First-principles data

Compound  Space group  Theory  Index of refraction at 589 nm for light polarized 42° from the c-axis  Real part of the refractive index for E ∥ b at 589 nm  Index of refraction at 589 nm along a principal axis tilted 23° from a
NaBa2CeSe4  P2/m  r²SCAN+rVV10 shifted to the HSE06 gap  2.23  2.26  2.32